CaCu2As2 (Cmme, No. 67), Cu-site Ag (Ag_Cu) (5-fold site), substitution level 1/12; HSE06; substitutional energy: 0.56 eV
CdZn2STe2 (C222, No. 21); PBE0-1/3; theoretical widest DOS gap near the Fermi level EF: 1.794 eV; theoretical energy gap between occupied and unoccupied states: 1.794 eV
Ca2Au2AsSb (P3m1, No. 156); GGA-PBEsol; enthalpy of formation: -0.84 eV atom⁻¹
(0001)-oriented RuCu2Al6 surface (P-3m1, No. 164), 10.2 Å thin film; GGA-PBEsol; work function: 4.11 eV
Si5C7 (Pm, No. 6); HSE06; theoretical widest DOS gap near the Fermi level EF: 1.440 eV; theoretical energy gap between occupied and unoccupied states: 1.440 eV
Al2PAs (C222), Ge substituting for As (site 1 of 2), 1 in 12; GAM (remark: doubtful: it includes the strain energy of another functional's geometry); substitutional energy: 2.05 eV
Fe3Ni (R-3m), neutral Fe vacancy, 32-atom cell; r²SCAN; mean outward displacement of first-shell atoms from the defect site: -0.076 angstrom; maximum host-atom displacement Δr_max: 0.098 angstrom
SrNiTeO6 (P312, No. 149), neutral H interstitial defect (H_i), vs. pure elements, 27 atoms/cell; r²SCAN (remark: doubtful: it includes the strain energy of another functional's geometry); defect formation energy: -0.81 eV
TaRh4 (I4/mmm, No. 139); rMS-RPBEl; mean density of states in a window of roughly ±0.4 eV centred on EF: 1.044 states/eV per atom
K3NaCu2As2 (Pm, No. 6), neutral interstitial As (As_i), cell size N_atoms = 32; r2SCAN+D3(BJ)-ATM; total spin moment ms of the cell: 1 Bohr magnetons; maximum local spin moment: 0.168 Bohr magnetons
BaTiN2 (P4/nmm, No. 129), Ti-site Al (Al_Ti), substitution level 1/8; r²SCAN; theoretical widest DOS gap near the Fermi level EF: 1.065 eV; theoretical energy gap between occupied and unoccupied states: 0.000 eV
K2CdSbH (P21/m, No. 11); GGA-PBEsol (remark: doubtful); reciprocal of the direction-averaged inverse hole effective mass: 0.400 mₑ
(100)-oriented BaAg2Al2 surface (I4/mmm, No. 139), 6.7 Å thin film; LDA (remark: doubtful: it includes the strain energy of another functional's geometry); surface formation energy: 0.98 J/m^2
(110)-oriented BaMg3Ga2 surface (C2/m, No. 12), 8.8 Å thin film; HSE03; work function: 3.01 eV
InGaSe3 (Cmc21), sheet, 1 layer; r2SCAN+rVV10; E_vac − E_CBM: 4.64 eV
(100)-oriented ordered Ga0.2Al0.8N surface (I-4, No. 82), 3.5 Å thin film; rev-vdW-DF2; theoretical bandgap energy: 0.60 eV